Simulation summary

a-SiO₂ (4.1 OH/nm²), reaction OH* + HCOOH → O2CH* + H2O, 1.45 nm² cell, gas at 10 Pa by transition-state theory on optB88-vdW//r2SCAN+rVV10 (remark: not checked against measurements; one patch of a glass that a learned potential made; other bonds change too; the slab has a lower form; with estimated vibrations) -> Arrhenius desorption energy E_des of the gaseous product, T = 250 °C 0.48 eV, lg(k_des/s⁻¹) for gaseous product desorption, T = 250 °C 11.1